Computed values

Formula, Symmetry, System, Theory, Maximum distance from Al to its first-shell neighbors [Å], (001) out-of-plane strain [%]
W2Co3Al, "Cmmm, no. 65", ε_biax = -3.6% in the (001) plane, r2SCAN, 2.813, 3.993